compound; symmetry; system; theory; remark; result
ZrTi₄Ir; C2/m; (100) facet, 8.1 Å thick layer; HSE03; -; density of states within about 0.2 eV of the Fermi energy 0.783 states/eV per atom
TaS2; -; N substituting for S in a sheet, 7.14% N; r2SCAN; doubtful: the average over energy may be far from the value at the Fermi level itself, and can even change the other way; density of states within about 0.4 eV of the Fermi energy 0.248 states/eV per atom